Computed values

compound; symmetry; functional; result
MgCuAuIn; F-43m; r2SCAN; "occupation n_3d per Cu atom 9.8; DOS-weighted average of E − EF over occupied Cu 3d states -3.30 eV; occupation n_5d per Au atom 9.7; DOS-weighted average of E − EF over occupied Au 5d states -5.54 eV; occupation n_5s per In atom 1.4; DOS-weighted average of E − EF over occupied In 5s states -6.50 eV"
Ba2CaSr3Te6; C2/m; r²SCAN with spin–orbit coupling; "valence-band spin splitting 0.00 meV; VB spin-splitting coefficient α 0.00 eV Å; conduction band spin-splitting energy 0.00 meV; conduction band spin splitting parameter αc 0.00 eV Å"
Ba2PrInSe5; Cmc21; r²SCAN+rVV10; "In–Se nearest-neighbor distance 2.53 Å; Pr–Se nearest-neighbor distance 2.86 Å; Ba–Se nearest-neighbor distance 3.28 Å"
LaNiGe3; Cmmm; r2SCAN; "unscreened plasma energy of the conduction electrons 3.73 eV; minimum unscreened plasma energy over polarizations 2.25 eV; energy of the lowest plasmon mode 15.01 eV; solar absorptance at zero transmittance 46 %; T_vis of a 10 nm film 26 %; hyperbolic window width 0.00 eV"